Simulation summary

HSE06 run on hexagonal BN, Be atom occupying a B lattice site neighboring a Be atom occupying a B lattice site, at the measured lattice, charge +1, spin 3/2, about C1 symmetry, nucleus: B with 3 N at 1.43 to 1.45 Å, 1.43 Å from the atom with the most spin finished: quadrupole coupling eQVzz/h of ¹¹B = 3.86 MHz, field-gradient asymmetry η = 0.11, net spin on the atom (in its Voronoi cell) = 0.002 electrons, net s spin on the atom (in its PAW sphere) = -0.005 electrons, net p spin on the atom (in its PAW sphere) = -0.014 electrons
LAK ΔSCF on r2SCAN geometries run on amorphous Ga-Zn mixed oxide with a molar Ga-to-Zn ratio of 2:1, Zn atom (neighbours O at 1.93, 1.96 and 2.00 Å; H at 1.65 Å; nearest metal Ga at 2.81 Å; 1.65 Å from the defect) at interstitial H (charge -1; as H on metal; nearest metals Zn at 1.7 Å, Ga at 1.7 Å, Ga at 2.8 Å, Ga at 3.0 Å and Ga at 3.4 Å) (remark: not checked against measurements; a learned potential made the glass; usually not the lowest form at this charge; without the cell's charged background, about 0.2 eV higher per unit of positive charge) finished: core-level Zn 2p binding-energy shift (relative to its element's mean in the defect-free film) = 0.74 eV
HSE06 + one-dimensional multiphonon theory run on wurtzite AlN (P63mc), Al vacancy neighboring a Zn atom occupying an Al lattice site, net spin 3 μB at charge +1 and 2 μB at charge 0 (remark: the same atoms are lower as another defect; the spin is unsure; may be a broken-symmetry spin state; near or past the s-wave limit, so it only shows fast capture; such values missed their lab check badly, and real capture can be far faster) finished: direct multiphonon capture cross-section at 300 K (hole capture at charge 0) = 5.4e-14 cm², direct multiphonon capture cross-section at 150 K (hole capture at charge 0) = 8.2e-14 cm², direct multiphonon capture cross-section at 450 K (hole capture at charge 0) = 4e-14 cm², direct multiphonon capture coefficient at 300 K (hole capture at charge 0) = 5e-07 cm³/s, activation energy of the capture cross-section near 300 K (hole capture at charge 0) = -0.02 eV
optB88-vdW//rev-vdW-DF2 run on reaction Co(Me-amd)2* → Co(CH3NC(CH2)NCH3)(Me-amd)* + H* on Si-terminated CoSi2(111) precovered with 8.1 H per nm², 1.49 nm² cell, Me-amd: N,N'-dimethylacetamidinate (remark: the same calculation in rev-vdW-DF2 missed its lab check on clean surfaces' barriers; the layer has a lower arrangement that the search missed; the clean surface was searched harder than the layer) finished: energy of the transition state less that on the clean surface, both relative to the gas = 0.20 eV
HSE06 run on interfacial Ge dangling bond (Si₂Ge back-bonds) at SiO2 on unstrained Si0.5Ge0.5(001), 0.6 Å into the Si0.5Ge0.5 from interface 2 (remark: one site in one model; this method failed its lab check on Si and SiC) finished: transition level above valence band of Si0.5Ge0.5 (0/-1) = 0.48 eV
HSE06 ΔSCF on r2SCAN+rVV10 geometries run on C-type (bixbyite) Y2O3(111) without adsorbates, C atom (in C5HF6O2; bonded to H and 2 C) of reacted hexafluoroacetylacetone (enol) (split into C5HF6O2 (on Y) and H (on O)), coverage 0.52 per nm² (remark: its lab check passed, but had no case like this; other products may be lower; less sure, as electrons probably drifted into a level that the hole pulls down) finished: core-level C 1s binding energy (from the vacuum level of the adsorbate-free surface, calibrated to one measured line) = 290.44 eV
transition-state theory on ωB97M-V//r2SCAN+rVV10 run on clean GaAs(110) surface, reaction AsH3(g) → AsH2* + H* (dissociative adsorption; AsH2 goes to the Ga atom and H to the As atom) at two top atoms that face each other across a trough (bare Ga and bare As), 1.35 nm² cell (remark: r2SCAN+rVV10 missed its lab check on barriers) finished: log10 of the rate of crossing the barrier in s⁻¹ (from the gas at 1 Torr, per free site, 400 °C) = 1.6, log10 of the rate of crossing the barrier in s⁻¹ (from the gas at 1 Torr, per free site, 550 °C) = 1.8, log10 of the rate of crossing the barrier in s⁻¹ (from the gas at 1 Torr, per free site, 700 °C) = 2.0, log10 of the rate constant of crossing the barrier in s⁻¹ (from the adsorbed state, 400 °C) = 7.3, log10 of the rate constant of crossing the barrier in s⁻¹ (from the adsorbed state, 550 °C) = 8.2, log10 of the rate constant of crossing the barrier in s⁻¹ (from the adsorbed state, 700 °C) = 8.9
PBEsol run on C diffusion along the Σ19 (331)[1-10] symmetric tilt grain boundary in fcc Cu (remark: the same calculation in r2SCAN missed its lab check) finished: activation energy including any defect formation (along [1-10]) = 0.41 eV, activation energy including any defect formation (along [11-6]) = 1.59 eV, activation energy in the easiest direction minus the bulk's = -0.79 eV, activation energy in the easiest direction minus the bulk's, plus the segregation energy = -1.77 eV
ωB97M-V//r2SCAN+rVV10 run on unpassivated InAs(110) surface, reaction H2O → OH* + H* (dissociative adsorption), 1.57 nm² cell (remark: not checked against measurements) finished: adsorption energy before reaction (negative if bound) = -0.84 eV, reaction energy (from the separated reactants to the product) = 0.24 eV, reaction energy (from the separated reactants to the product, at the best site found) = -0.13 eV
r2SCAN+rVV10 run on monoclinic (P21/c) Hf0.5Zr0.5O2 with Al on 12.5% of the cation sites and Mo on 6.25% of the cation sites, stress-free, one quasi-random Hf13Zr13Al4Mo2O64 cell (remark: not checked against measurements) finished: Hill bulk modulus = 202 GPa, Hill shear modulus = 79 GPa
PBEsol ΔSCF on r2SCAN geometries run on ZrHfO4 (Pc), W atom occupying a Hf lattice site neighboring a Sr atom occupying a Hf lattice site, polar orthorhombic phase, Hf and Zr in alternate (001) planes, charge 0, atom: W with 7 O at 1.79 to 2.24 Å, part of the defect (remark: such values missed their lab check, which had only other elements) finished: core-level W 4f binding-energy shift (relative to W on Hf's site at charge +2) = -0.32 eV
BEEF-vdW on rev-vdW-DF2 geometries run on hydroxylated wurtzite ZnO(0001), with 5.6 bridging OH per nm², ordered monolayer of the silanetriol C10H7F17O3Si (O-H* + R-Si(OH)3 → O-Si(OH)2R* + H2O, R = 1H,1H,2H,2H-perfluorodecyl), 2.22 molecules per nm², 2 per cell (remark: not checked against measurements; the polar slab has an unscreened field; the silanes aren't cross-linked; protons moved, so the layer isn't quite the equation's product; includes a rearrangement of the surface) finished: reaction energy per molecule (from the uncoated surface and the gas, negative if favourable) = -1.87 eV
TASK on r2SCAN geometries run on AlP (F-43m) with S on 1.56% of the P sites (3.8×10²⁰ cm⁻³), periodic array of neutral dopants, at the undoped r2SCAN lattice, no spin-orbit coupling (remark: the same calculation in HSE06 missed its lab check) finished: computed change in the band gap (undoped host with as many electrons in jellium) = -0.026 eV, optical effective mass (undoped host with as many electrons in jellium) = 0.371 m_e, unscreened plasma energy (undoped host with as many electrons in jellium) = 1.19 eV
HSE06 run on monoclinic ZrO2 (P21/c), Ga atom occupying a Zr lattice site neighboring a Cl atom occupying an O lattice site, charge -1, spin 1/2, on the O site with 3 Zr at a mean 2.09 Å, about C1 symmetry, nucleus: Zr with 7 O at 2.05 to 2.30 Å, 5.64 Å from the atom with the most spin (remark: hardly checked against measurements for such a metal; this charge is never the stable one; much of the isotropic part may be the PAW potential's error; the isotropic part is numerically unsure by about 3 MHz; the orbital term is left out, and may be large; the isotropic part lacks core polarization) finished: isotropic ⁹¹Zr hyperfine coupling a = -6.35 MHz
HSE06-D3(BJ)//r2SCAN+rVV10 run on clean Ge(001)-(2×1), reaction In (second layer) + Ge (top layer) → In (top layer) + Ge (second layer) (direct exchange between the top two layers; the two bonded atoms swap places directly, with no adatom or vacancy to help), 2.56 nm² cell (remark: not checked against measurements; its electronic state is in doubt; the reference surface relaxed to a lower form) finished: activation barrier (largest rise from a minimum to a saddle) = 0.97 eV, reverse barrier (largest rise from a minimum to a saddle) = 1.44 eV
rev-vdW-DF2 run on SiO2(101) (α-cristobalite, 4.9 single silanols/nm²), band of the umbrella of CH3 bonded to N (one mode per cell) at the reacting site after the step O-HfCl3* + MeNH2 → O-HfCl2(NHMe)* + HCl (earlier: HfCl4 binds at O-H and loses Cl as HCl), 1.6 nm² cell (remark: not checked against measurements; the product may have lower forms) finished: infrared intensity (per cell, field normal to the surface) = 0.1 km/mol
HISS run on Si-I, Pt substitutional neighboring an As substitutional, net spin 1 μB at charge 0 and 2 μB at charge -1 (remark: the spin is unsure; this method missed its lab check) finished: transition level above valence band (0/-1) = 1.18 eV, transition level below conduction band (0/-1) = 0.24 eV
ωB97M-V/SMD//B3LYP-D4 with no outer waters and a literature proton hydration energy run on [WF5(H2O)]/[WF5(H2O)]⁻ half-cell couple (aq) (remark: this method missed its lab check; the method's mean absolute error on like measurements is 0.49 V) finished: standard reduction potential vs SHE = 0.05 V
RPBE on r2SCAN+rVV10 geometries run on shorted capacitor of tetragonal (P4mm) BaTiO3 (001) between Ru(0001) electrodes, 11 cation planes thick, ending in TiO2, hcp Ru strained to fit the film, abrupt single-domain model (remark: not checked against measurements; carriers spilled into the film in r2SCAN+rVV10, so barriers and fields reflect a pinned band edge, not the interface) finished: out-of-plane electric field in the film (negative if it opposes the polarization) = -1.4 MV/cm
RPBE//r2SCAN+rVV10 run on initially clean rutile SnO2(110) with 1.6 adsorbed HF molecules per nm², 1.29 nm² cell (remark: sensitive to the slab's thickness) finished: shift of the vacuum level from the unmodified surface (against the potential deep in the slab) = 0.09 eV
r2SCAN run on amorphous In-Ga-Zn oxide (In:Ga:Zn = 3:1:2), H atom (neighbours In at 1.87 Å (which has 4 O), In at 1.90 Å (5 O); nearest O at 2.32 and 2.37 Å) at an O vacancy with one H 3.6 Å away (charge -1; as H on metal; the missing O was bonded to 3 In and 1 Ga; the metals nearest to the vacant site are Zn at 1.5 Å, Ga at 1.6 Å, In at 2.5 Å, Zn at 2.8 Å and Zn at 3.5 Å) (remark: such values missed their lab check, which had only other elements; a learned potential made the glass; it may ionize in a larger cell; metals trap two of the electrons, and in HSE06 such forms are almost never as stable as charge +1) finished: quadrupole coupling C_Q of ²H = 0.050 MHz, field-gradient asymmetry η = 0.45
r2SCAN+rVV10//rev-vdW-DF2 run on reaction Ta((CH3)3CN)(N(CH3)2)3(NH3)* → Ta((CH3)3CN)(HN(CH3)2)(N(CH3)2)2(NH2)* on N-terminated ε-TaN(10-11) (remark: this method puts whole depositions too far uphill; a pose with a barely broken bond is lower) finished: reaction energy (each species adsorbed separately) = -0.70 eV
HSE06 on r2SCAN geometries run on a-In–Ga–Zn–O with cation ratio In:Ga:Zn = 3:2:1, O atom (bonded to 2 In and 2 Ga; 2.94 Å from the defect) at an O vacancy holding two H (charge 0; as two H on metals; the missing O was bonded to 1 In and 2 Ga; nearest metals Ga at 2.1 Å, In at 2.1 Å, Ga at 2.4 Å, Ga at 3.2 Å and In at 3.7 Å) (remark: such values missed their lab check; a learned potential made the glass) finished: quadrupole coupling C_Q of ¹⁷O = -2.81 MHz
RPBE-D3//r2SCAN+rVV10 run on NO/Si0.5Ge0.5(100) with OH bonded to the dimer Si and H bonded to the dimer Ge, alternating from side to side along the row, coverage 0.82 per nm², reacted: its N on 1 Ge and 1 Si, inserted into a surface bond, and in the surface 1 Ge-Si bond opened (remark: not checked against measurements; one random arrangement of the alloy; other products may be lower) finished: reactive adsorption energy from the gas (negative if exothermic) = -1.17 eV